Computed values

2H-copper(I) aluminate, Te_Al, site fraction 1/8 by r²SCAN -> substitution energy 11.72 eV
Ba2PdAu3Zn4 in P-4m2, Hg_Au (4-fold site), site fraction 1/12 by r²SCAN+SOC (remark: doubtful: it includes the strain energy of another functional's geometry) -> substitution energy 0.54 eV
Ta3B2 in P4/mbm, Ag_Ta (6-fold site), site fraction 1/24 by r²SCAN -> substitution energy 4.74 eV
InGa3P2Sb2 in P-4m2, B_Ga (next to 4 Sb), site fraction 1/12 by SevenNet-0 (machine-learned potential) -> substitution energy 1.50 eV
GdIr2Si2 in I4/mmm, Ga_Si, site fraction 1/10 by HSE (remark: not the ground state) -> substitution energy 0.73 eV
Hf2ZrTiN4 in P4/mmm, Pb_Zr, site fraction 1/4 by r²SCAN -> substitution energy 8.07 eV
ScHCl in R-3m, Bi_Sc, site fraction 1/8 by HSE06+D3(BJ) -> substitution energy 4.58 eV
NaTePO5 in P-1, S_O (site 5 of 5), site fraction 1/20 by GGA-PBEsol -> substitution energy 3.41 eV
NbWSe3Te in P3m1, Br_Te (site 2 of 2), site fraction 1/6 by rVV10 -> substitution energy -0.23 eV
β-niobium subcarbide in P-31m, Zr_Nb, site fraction 1/18 by r²SCAN -> substitution energy 0.14 eV
Ti5Nb3C2N6 in Pm, Sb_Nb (next to 1 C and 5 N), site fraction 1/6 by PET-MAD-S 1.6 (machine-learned potential) -> substitution energy 6.34 eV
B5N3P2 in Imm2, zinc at the boron position (next to 4 N), substitution level 1/35 by optB86b-vdW (remark: doubtful: it includes the strain energy of another functional's geometry) -> substitution energy 1.15 eV
Pb3O4 in P42/mbc, Hf substituting for Pb (6-fold site), 1 in 12 by r²SCAN (remark: doubtful: two programs disagree under PBEsol) -> substitution energy -7.87 eV
SrSnS2 in Pmc21, Br_S (next to 4 Sn and 2 Sr), site fraction 1/16 by r²SCAN (remark: doubtful: it includes the strain energy of another functional's geometry) -> substitution energy 0.53 eV
Hf4MoGe3 in C2/c, Zn_Ge (next to 2 Ge and 8 Hf), site fraction 1/12 by HSE (remark: doubtful: it includes the strain energy of another functional's geometry) -> substitution energy 1.23 eV
HfPdZn4 in P6/mmm, Cd_Zn, site fraction 1/24 by optPBE-vdW (remark: doubtful: it includes the strain energy of another functional's geometry) -> substitution energy 0.57 eV
SrCaZn2Sn2 in P3m1, Ba_Sr, site fraction 1/4 by vdW-DF2 (remark: doubtful: it includes the strain energy of another functional's geometry) -> substitution energy -0.02 eV
CaLaFe2O6 in Pmn21, Sc_La, site fraction 1/4 by HSE (remark: doubtful: the cell isn't fully relaxed) -> substitution energy 1.02 eV
Sc2C (discandium carbide) in P-3m1, N_C, site fraction 1/9 by TM (remark: doubtful: it includes the strain energy of another functional's geometry) -> substitution energy -2.56 eV
Ga3Al4P4As3 in R3m, Sb substituting for P (site 2 of 4), 1 in 12 by LDA (remark: doubtful: it includes the strain energy of another functional's geometry) -> substitution energy 0.86 eV
ZnCN2 (zinc cyanamide) in C2, Ge_N, site fraction 1/16 by HSE -> substitution energy 4.01 eV
Hf4NbC5 in R-3m, P_C (site 3 of 3), site fraction 1/20 by r²SCAN -> substitution energy 0.98 eV
MAX-phase Ti2GaN, Ge_Ga, site fraction 1/8 by GGA-PBEsol -> substitution energy -0.14 eV
ThCr2Si2-type SrRh2As2, Sn_As, site fraction 1/10 by WC (remark: doubtful: it includes the strain energy of another functional's geometry) -> substitution energy 0.54 eV
B6C in R-3m, Ga substituting for C, 1 in 8 by PET-OMAD-S (machine-learned potential) -> substitution energy 0.37 eV
PtPdCuSn in I-4m2, Au substituting for Pt, 1 in 8 by MACE-MPA-0 (machine-learned potential) -> substitution energy 0.76 eV
B1 scandium monoselenide, Li_Sc, site fraction 1/16 by GGA-PBEsol -> substitution energy -0.17 eV
tetragonal Rb2KInF6, Si_In, site fraction 1/4 by GGA-PBEsol -> substitution energy -1.24 eV
NiCuSn2 in Pmma, Zn_Ni, site fraction 1/8 by LDA (remark: doubtful: it includes the strain energy of another functional's geometry) -> substitution energy 0.75 eV
In2Ga2PAs3 in Amm2, Pb_In, site fraction 1/8 by GGA-PBEsol (remark: doubtful) -> substitution energy 1.27 eV
PbAt2 in C2/m, I_At, site fraction 1/24 by r²SCAN+rVV10 -> substitution energy -0.26 eV
Fe9CoPt2 in P4/mmm, Mn substituting for Fe (site 3 of 4), 1 in 18 by r²SCAN (remark: doubtful: it includes the strain energy of another functional's geometry) -> substitution energy -0.12 eV